Computed values

r2SCAN predicts that a sodium atom occupying a cadmium lattice site complexed with a vacant tellurium site in cadmium(II) telluride (CdTe) (charge -1, atom: Te with 3 Cd at 2.80 Å and 1 Na at 3.04 Å, 3.0 Å from the defect) has a ground-state Bader charge of Te of -0.72 e and a Te Bader charge variation ΔQ with respect to the perfect lattice of -0.11 e.